Calculated properties

r²SCAN+rVV10 run on HfCuCsTe3(130) slab (Cmcm, No. 63) finished: γ_surf = 0.40 J/m2
r2SCAN meta-GGA run on chalcopyrite SnBeP2(001) slab finished: γ_surf = 1.05 J/m2
r2SCAN meta-GGA run on Hf2Ag2N (P-3m1), (0001) surface finished: γ_surf = 0.91 J/m2
r²SCAN+rVV10 run on GeSe2 (germanium diselenide) (Fdd2, No. 43), (001) face finished: γ_surf = 0.31 J/m2
r2SCAN meta-GGA run on AlRuLi2(111) slab (F-43m, No. 216) finished: γ_surf = 1.12 J/m2
r²SCAN+D4 run on Y2Cu2O3HSeS(0001) slab (R3m, No. 160) finished: γ_surf = 0.24 J/m2
r2SCAN meta-GGA run on Mo3Si4 (I4/mmm), (103) surface finished: γ_surf = 2.50 J/m2
r2SCAN meta-GGA run on Ag2Ta4O11 (R-3c), (10-14) surface finished: γ_surf = 1.14 J/m2
r2SCAN meta-GGA run on Lu2GeO5(10-1) slab (C2/c, No. 15) finished: γ_surf = 1.06 J/m2
r2SCAN meta-GGA run on Cu4V3(105) slab (I4/mmm, No. 139) finished: γ_surf = 2.11 J/m2
r2SCAN meta-GGA run on VCu2NaO4(11-1) slab (C2/c, No. 15) finished: γ_surf = 0.37 J/m2
r²SCAN+rVV10 run on TaAu2AgTe4(001) slab (P-42m, No. 111) finished: γ_surf = 0.42 J/m2